r²SCAN predicts that K2Ti2Sn2O7 (P-3m1) has a splitting of the top two valence bands of 1.48 eV.
r2SCAN+rVV10 gives SiOF2 (Pbcm) (remark: elastically unstable) a single-crystal elastic constant C11 of 29.1 GPa, a single-crystal elastic constant C12 of 10.6 GPa, a single-crystal elastic constant C13 of 10.6 GPa, a single-crystal elastic constant C22 of 15.0 GPa, a single-crystal elastic constant C23 of 12.3 GPa and a single-crystal elastic constant C33 of 178 GPa.
r²SCAN gives Nb3Mo2Ru (Cmmm) an unscreened intraband plasma energy of 5.31 eV, a smallest principal value of unscreened ħω_p of 5.25 eV, a lowest plasmon excitation energy of 10.82 eV, a quasi-static Q_LSPR (−ε1/ε2) at 633 nm of 0.19, a solar energy absorption of an opaque layer of 35 % and a T_vis of a 10 nm film of 14 %.
r²SCAN gives MoNi12Al3 (P4/mmm) an average Bader volume of Mo of 12.5 Å3, an average Bader volume of Ni of 12.5 Å3 and an average Bader volume of Al of 5.1 Å3.
r²SCAN gives Ti2CAs (P63/mmc) a product of resistivity and electron mean free path along the least favourable axis of 14.9 ×10⁻¹⁶ Ω m².
r2SCAN+rVV10 gives TlCaScBr6 (P-31c) a computed direct gap Eg,dir with spin-orbit coupling included of 2.97 eV.
r2SCAN+rVV10 gives NbP2S6 (P1) a mean net atomic charge of Nb from Bader analysis of 1.87 e, a mean net atomic charge of P from Bader analysis of 1.26 e and a mean net atomic charge of S from Bader analysis of -0.73 e.
r²SCAN gives YPtAu (Cmcm) a CIELAB lightness L* of 74, a CIELAB a* of -4, a CIELAB b* of 1 and a colour coordinate C* (CIELAB) of 4.
r²SCAN gives MnFe3Ga (P21/m) a μ_0M_s of 2.05 T and a Fermi-level spin polarization of -28 %.
r²SCAN gives Y4IrTe (Pnma) an average Bader volume of Y of 20.0 Å3, an average Bader volume of Ir of 39.4 Å3 and an average Bader volume of Te of 40.6 Å3.
r2SCAN+rVV10 gives RbScGeTe3 (P21/m) a computed minimum vertical gap between the valence and conduction bands of 0.98 eV and a computed energy gap including spin-orbit interaction of 0.77 eV.
r²SCAN gives ordered Rb0.5Na0.5Tl2 (P6/mmm) a V/N of 34.4 A^3/atom.
r2SCAN+rVV10 predicts that Tl3CrSb2Se6 (C2/m) has a band center ε_5s − E_VBM of occupied Sb states of -8.58 eV, a number of 5p electrons per antimony atom in filled states of 2.4, a number of 4p electrons per selenium atom in filled states of 4.5 and a band center ε_4p − E_VBM of occupied Se states of -3.13 eV.
r²SCAN gives La3Ni2Zn7 (R-3m) an imaginary part of the dielectric constant due to interband transitions at 3 eV of 11 and an imaginary part of the dielectric constant due to interband transitions at 5 eV of 5.2.
r²SCAN gives Sc6NiRh5 (Immm) (remark: metallic, and in good metals electrons carry most of the heat) a Pugh's ratio B/G of 2.96, a longitudinal acoustic velocity of 5.42 km s⁻¹, a transverse elastic wave velocity vt of 2.62 km s⁻¹, an average speed of sound of 2.94 km s⁻¹, a ΘD of 344 K and a theoretical minimum κL of 0.92 W m⁻¹ K⁻¹.
r²SCAN predicts that VNi5 (Cmmm) has a single-crystal elastic constant C11 of 308 GPa, a single-crystal elastic constant C12 of 206 GPa, a single-crystal elastic constant C13 of 195 GPa, a single-crystal elastic constant C22 of 282 GPa, a single-crystal elastic constant C23 of 190 GPa and a single-crystal elastic constant C33 of 311 GPa.
r2SCAN+U gives NiMn4O8 (C2/m) an effective density of states in the valence band at 300 K of 9.2e+19 cm⁻³, an energy separation to the next valence band of the same spin of 0.03 eV and a ΔE to VB top of opposite spin of 0.67 eV.
r²SCAN predicts that Sc4Co3Pt (Pmmm) has a formation enthalpy of -0.58 eV/atom.
r²SCAN gives Ba3Al3Si2 (Cmcm) an Al–Si nearest-neighbor distance of 2.53 Å, a Ba–Al nearest-neighbor distance of 3.37 Å and a Ba–Si nearest-neighbor distance of 3.41 Å.
r²SCAN gives ordered Ta2.5Nb2.5Rh (C2/m) a Ta 5d partial density of states at the Fermi level per eV per Ta atom of 0.52, a Nb 4d partial density of states at the Fermi level per eV per Nb atom of 0.52 and a Rh 4d partial density of states at the Fermi level per eV per Rh atom of 0.55.
HSE06 predicts that SrMnNpO5 (P-1) has a computed minimum vertical gap between the valence and conduction bands of 2.26 eV.
r2SCAN+U gives Tl2FeRhO6 (R3) a formation enthalpy of -1.08 eV/atom.
r2SCAN+rVV10 gives BaSnOS (Pbcm) a Pugh's ratio B/G of 2.32, a longitudinal acoustic velocity of 3.03 km s⁻¹, a transverse elastic wave velocity vt of 1.59 km s⁻¹, an average speed of sound of 1.78 km s⁻¹, a ΘD of 179 K and a theoretical minimum κL of 0.40 W m⁻¹ K⁻¹.
r²SCAN gives Cs6Ag2O (P63mc) a free-carrier plasma frequency of 1.44 eV, an rms band velocity at the Fermi level of 2.89 ×10⁵ m/s, a ρ0 × λ of 71.4 ×10⁻¹⁶ Ω m², a lowest plasma frequency ωp of 1.25 eV, a max. plasma freq. of 1.53 eV and a product of bulk resistivity and mean free path (ρ0λ) along the optimal axis of 67.1 ×10⁻¹⁶ Ω m².
r²SCAN gives Th2OsAg (P21/m) a formation enthalpy of -0.29 eV/atom.
r²SCAN gives RuIr2 (I4/mmm) an imaginary part of the dielectric constant due to interband transitions at 0.5 eV of 161, an imaginary part of the dielectric constant due to interband transitions at 0.75 eV of 68, an imaginary part of the dielectric constant due to interband transitions at 1 eV of 53, an imaginary part of the dielectric constant due to interband transitions at 1.25 eV of 45, an imaginary part of the dielectric constant due to interband transitions at 1.5 eV of 44 and an imaginary part of the dielectric constant due to interband transitions at 2 eV of 39.
r2SCAN+U+rVV10 gives MoN2F4 (P-1) a total magnetic moment per atom of 0.00 Bohr magnetons per atom.
r²SCAN predicts that PdAl2 (Pnma) has an imaginary part of the dielectric constant due to interband transitions at 3 eV of 20 and an imaginary part of the dielectric constant due to interband transitions at 5 eV of 6.3.
r²SCAN predicts that AuInS2 (R-3m) has a bulk modulus of elasticity of 58.8 GPa.
r²SCAN gives Sr8AgGa2 (C2/m) a single-crystal elastic constant C46 of 2.0 GPa.
r²SCAN gives ZnPbP14 (Pnma) a bulk modulus of elasticity of 22.6 GPa.
HSE06 gives NaLi2InCl6 (R3) a computed minimum vertical gap between the valence and conduction bands of 5.15 eV and a computed energy gap including spin-orbit interaction of 5.10 eV.